Calculated properties

## Cs2ThI5Cl [I4mm, No. 107]
r2SCAN+rVV10 results
E(VB) − E(VB−1): 0.00 eV

## AgTa4Te8 [R-3m, No. 166]
r2SCAN+rVV10 results
real part of the dielectric function at 633 nm: 2.2
ε″(633 nm): 6.6

## Ca4Nb2O9 [P21/c]
r2SCAN results
mean Bader charge on calcium atoms: 1.59 e
mean Bader charge on niobium atoms: 2.83 e
mean Bader charge on oxygen atoms: -1.34 e

## Ca2MgCu3As4 [P-4m2, No. 115]
r2SCAN results
absorptive part of the interband relative permittivity at 0.5 eV: 5.0
absorptive part of the interband relative permittivity at 0.75 eV: 6.0
absorptive part of the interband relative permittivity at 1 eV: 4.3
absorptive part of the interband relative permittivity at 1.25 eV: 3.2
absorptive part of the interband relative permittivity at 1.5 eV: 3.9
absorptive part of the interband relative permittivity at 2 eV: 6.2

## CrPd3Cu [C2/c]
r2SCAN results
3d-projected electron count per Cr site in the occupied bands: 4.8
occupied Cr 3d band centre relative to EF: -1.85 eV
4d-projected electron count per Pd site in the occupied bands: 9.4
occupied Pd 4d band centre relative to EF: -2.88 eV
3d-projected electron count per Cu site in the occupied bands: 9.8
occupied Cu 3d band centre relative to EF: -2.31 eV

## MgIr4Zn2Ge [P4/mmm, No. 123]
r2SCAN results
K0: 218 GPa

## Pt2Ge3 [P6_3/mmc, No. 194]
r2SCAN results
mean Bader charge on platinum atoms: -0.87 e
mean Bader charge on germanium atoms: 0.58 e

## LaSnGe [Cmcm, No. 63]
r2SCAN results
zz component of the La electric-field-gradient tensor in its principal axis system: -2.08 ×10²¹ V/m²
lanthanum electric field gradient (EFG) asymmetry parameter: 0.07
size of the La NMR quadrupolar coupling CQ: 10.4 MHz
highest ν_NQR(La): 2.22 MHz
zz component of the Sn electric-field-gradient tensor in its principal axis system: -9.78 ×10²¹ V/m²
tin electric field gradient (EFG) asymmetry parameter: 0.10

## C24H37AuCl4O10 [P-1, No. 2]
r2SCAN+rVV10 results
E_f: -0.36 eV/atom

## MnGe5Cl12 [C2/m, No. 12]
r2SCAN+U+rVV10 results
distance to the convex hull: 78 meV per atom
density ρ: 3.12 g/cm³

## Li3Tm3ZrS8 [R-3m, No. 166]
r2SCAN shifted to the HSE06 gap results
remark: 4f levels left out
calculated excess of the optical onset over the energy gap: 0.25 eV
direct-transition absorption onset at α = 10 × 10⁴ cm⁻¹: 3.47 eV
absorption coefficient at 589 nm from direct transitions: 0.00 per μm
maximum theoretical PV efficiency for a 0.5-micrometer-thick absorber (direct absorption only): 7.5 %

## Cu2MnBr8 [P-1, No. 2]
r2SCAN+U+rVV10 results
effective electron mass at 10° to the [10−1] direction: 2.1 m_e
effective electron mass at 15° to the [1−11] direction: 2.3 m_e
me* at 13° from b: 12 m_e

## NaPt(SO4)2 [C2/m, No. 12]
r2SCAN results
magnetic moment: 0.00 μB per atom

## LaY2Mg3Pt3 [Amm2, No. 38]
r2SCAN results
position of the reflectivity dip: 390 nm
dip reflectance: 37 %

## Ca5AgGa2 [I4/mcm, No. 140]
r2SCAN results
11 component of the elastic stiffness tensor in Voigt notation: 46.1 GPa
12 component of the elastic stiffness tensor in Voigt notation: 18.6 GPa
13 component of the elastic stiffness tensor in Voigt notation: 29.3 GPa
33 component of the elastic stiffness tensor in Voigt notation: 31.5 GPa
44 component of the elastic stiffness tensor in Voigt notation: 15.6 GPa
66 component of the elastic stiffness tensor in Voigt notation: 25.1 GPa

## Na2InVF8 [Cmmm]
r2SCAN+U results
θCW: -0.83 K

## Zr2PtSi [Amm2, No. 38]
r2SCAN results
absorptive part of the interband relative permittivity at 0.5 eV: 44
absorptive part of the interband relative permittivity at 0.75 eV: 36
absorptive part of the interband relative permittivity at 1 eV: 30
absorptive part of the interband relative permittivity at 1.25 eV: 27
absorptive part of the interband relative permittivity at 1.5 eV: 27
absorptive part of the interband relative permittivity at 2 eV: 20

## Mn2Pd9Sb [P4/mmm, No. 123]
r2SCAN results
shear modulus G: 52.0 GPa
E: 141 GPa
Poisson ratio (ν): 0.36
density ρ: 10.8 g/cm³
bulk modulus of elasticity: 162 GPa
elastic anisotropy (universal index): 1.0

## CrN [I4/m]
r2SCAN results
3d-projected electron count per Cr site in the occupied bands: 4.6
occupied Cr 3d band centre relative to EF: -3.11 eV
2p-projected electron count per N site in the occupied bands: 4.0
occupied N 2p band centre relative to EF: -5.49 eV

## CaTe2 [Pa-3, No. 205]
r2SCAN+rVV10 results
calculated minimum direct band gap with spin-orbit coupling: 1.94 eV

## Li5ScO4 [P2/m, No. 10]
r2SCAN results
average volume of lithium atoms by Bader partitioning: 2.9 Å³
average volume of scandium atoms by Bader partitioning: 8.4 Å³
average volume of oxygen atoms by Bader partitioning: 16.2 Å³

## ThTcAl [Pnma, No. 62]
r2SCAN results
unscreened free-carrier plasma energy ħω_p: 2.30 eV
minimum unscreened plasma energy over polarizations: 1.88 eV
lowest plasmon energy ħω_pl: 15.92 eV
solar absorptivity of the opaque material: 43 %
fraction of daylight transmitted by a 10-nm-thick film: 15 %
hyperbolic window width: 0.00 eV

## Y4Te5Se [C2/m]
r2SCAN+rVV10 results
average volume of yttrium atoms by Bader partitioning: 16.3 Å³
average volume of tellurium atoms by Bader partitioning: 46.6 Å³
average volume of selenium atoms by Bader partitioning: 35.1 Å³

## LaNbRh2Bi2 [Pmn21]
r2SCAN results
zz component of the La electric-field-gradient tensor in its principal axis system: -4.75 ×10²¹ V/m²
lanthanum electric field gradient (EFG) asymmetry parameter: 0.61
size of the La NMR quadrupolar coupling CQ: 23.6 MHz
highest ν_NQR(La): 4.87 MHz
zz component of the Nb electric-field-gradient tensor in its principal axis system: 1.54 ×10²¹ V/m²
niobium electric field gradient (EFG) asymmetry parameter: 0.06

## ScCrTe4 [Imma]
r2SCAN+rVV10 results
calculated SOC-corrected band gap: 0.00 eV

## HfZr2TaN4 [P2/m, No. 10]
r2SCAN results
average volume of hafnium atoms by Bader partitioning: 10.7 Å³
average volume of zirconium atoms by Bader partitioning: 11.5 Å³
average volume of tantalum atoms by Bader partitioning: 11.5 Å³
average volume of nitrogen atoms by Bader partitioning: 11.8 Å³

## YRh2Ga [Fm-3m, No. 225]
r2SCAN results
remark: metallic, and in good metals electrons carry most of the heat
Pugh ratio (K/G): 2.88
longitudinal sound velocity: 4.92 km s⁻¹
S-wave velocity VS: 2.40 km s⁻¹
vm: 2.69 km s⁻¹
Debye temperature: 315 K
amorphous limit of the lattice thermal conductivity: 0.84 W/m·K

## Fe2CoSi [Pmmm, No. 47]
r2SCAN results
3d-projected electron count per Fe site in the occupied bands: 6.8
occupied Fe 3d band centre relative to EF: -2.63 eV
3d-projected electron count per Co site in the occupied bands: 7.9
occupied Co 3d band centre relative to EF: -2.33 eV
3p-projected electron count per Si site in the occupied bands: 3.1
occupied Si 3p band centre relative to EF: -4.92 eV

## C8H10FeO4 [P-1]
r2SCAN+rVV10 results
dE_g/dP: -11.1 meV/GPa
calculated V(dE_g/dV): 0.17 eV
calculated direct-gap volume deformation potential aV: 0.17 eV
d ln M/d ln V: 0.03
bulk modulus of elasticity: 15.4 GPa

## Ba6PtAu2O [P2_1/c, No. 14]
r2SCAN results
E_f: -1.04 eV/atom

## Ti2RhPtCu2Al2 [P-4m2, No. 115]
r2SCAN results
resistivity × MFP, worst axis: 15.7 ×10⁻¹⁶ Ω m²

## tin(II) fluoroborate [C2/m, No. 12]
r2SCAN+rVV10 results
m* of holes at 2° from the c-axis: 1.7 m_e
hole effective mass along the b axis: 1.8 m_e